Computed values

Nb2FeGa3 (P63/mmc) | DFT (r2SCAN) | volume: 14.8 Å³/atom
Ca2MnO4 (Cmce) | r2SCAN+U | principal EFG component Vzz at the Ca site: -3.19 ×10²¹ V/m² | EFG asymmetry parameter η at the Ca site: 0.98 | modulus of the calcium nuclear quadrupole coupling e²Qq/h: 3.14 MHz | highest ν_NQR(Ca): 0.604 MHz | principal EFG component Vzz at the Mn site: -0.24 ×10²¹ V/m² | EFG asymmetry parameter η at the Mn site: 0.09
K₆AgF₁₂ (R3̄, rhombohedral) | DFT (r2SCAN) | average K Bader charge: 0.90 e | average Ag Bader charge: 1.57 e | average F Bader charge: -0.58 e
YScCu₂Ga₂ (P3̄m1, trigonal) | DFT (r2SCAN) | elastic constant C11: 215 GPa | elastic constant C12: 64.1 GPa | elastic constant C13: 42.5 GPa | elastic constant C33: 155 GPa | elastic constant C44: 51.7 GPa | elastic constant C14: 6.7 GPa
Sc₂NiCuC (P4/mmm, tetragonal) | DFT (r2SCAN) | modulus of the nickel nuclear quadrupole coupling e²Qq/h: 24.0 MHz | highest ν_NQR(Ni): 12.0 MHz | principal EFG component Vzz at the Cu site: -0.83 ×10²¹ V/m² | EFG asymmetry parameter η at the Cu site: 0.00 | modulus of the copper nuclear quadrupole coupling e²Qq/h: 4.44 MHz | highest ν_NQR(Cu): 2.22 MHz
C10H14O2 (P21) | r2SCAN+rVV10 | average C Bader charge: 0.09 e | average H Bader charge: 0.11 e | average O Bader charge: -1.22 e
CsRb₂PuCl₅ (Immm, orthorhombic) | r2SCAN+rVV10 | Js: 0.21 T | spin polarisation at the Fermi level: 76 %
CaAl₃Si (I4mm, tetragonal) | DFT (r2SCAN) | wavelength at the reflectance minimum: 700 nm | reflectivity at the bottom of the spectral dip: 53 %